| Compound | Symmetry | System | Functional | Margin from the conduction edge up to the lowest empty d level by G0W0 from HSE06 [eV] |
|---|---|---|---|---|
| MnO (manganous oxide) | P63/mmc | start: HSE06 | spin-polarised G₀W₀@HSE06 | 2.91 |